1. wurtzite GaN (#186), nitrogen on the gallium site, charge -1, spin 1/2, about Cs symmetry, nucleus: Ga with 4 N at 1.93 to 2.14 Å, 3.08 Å from the atom with the most spin, mean of 2 alike: r²SCAN on HSE06 geometries (remark: the isotropic part lacks core polarization; in a test radical the isotropic part was over 25% off the all-electron value) ⁶⁹Ga isotropic hyperfine coupling 14.2 MHz, axial hyperfine coupling constant b of ⁶⁹Ga (with A∥ = a + 2b) 1.61 MHz